Computed values

Within r²SCAN on r²SCAN+rVV10 geometries, a Sn atom (in C4H12N2Sn; bonded to 2 N, and to 2 O of the surface) of the adsorbed product of the step O-H* + O-Sn(NMe2)3* → (O)2Sn(NMe2)2* + HNMe2 (earlier: Sn(NMe2)4 binds at O-H and loses NMe2 as HNMe2) on hydroxylated monoclinic HfO2(-111), with 2.3 terminal OH and 2.3 bridging OH per nm² (coverage 0.76 per nm²) (remark: the product may have lower forms) is found to have a Bader charge on Sn in the ground state of 2.19 e, a net Bader charge of the core-ionized tin atom, core-hole charge included of 2.40 e and a number of electrons gained by the adsorbate on core-hole formation from Bader analysis, which overestimates the charge transfer of 0.38. The etch step (*O)3SiF + HF(g) + NH3(g) → (*O)2SiF2 + *OH + NH3(g) (HF breaking the Si-O back bond, with NH3 as the proton's relay) on amorphous SiO2 with 1.4 free OH per nm² (at the Si that starts bonded to F at 1.58, O at 1.62, O at 1.64 and O at 1.66 Å, whose 1.66 Å bond breaks, 1.45 nm² cell) was studied in rev-vdW-DF2//r²SCAN+rVV10 (remark: r2SCAN+rVV10 missed its lab check on barriers; a barrierless path may exist; a higher saddle may lie on the way; one patch of a glass that a learned potential made; one site of one small amorphous model; the saddle covers only a later part of the step; the saddle covers only part of the step; the surface is metastable, as it has a lower form), where its ΔE‡_rev (adsorbed products → TS) equals 0.71 eV.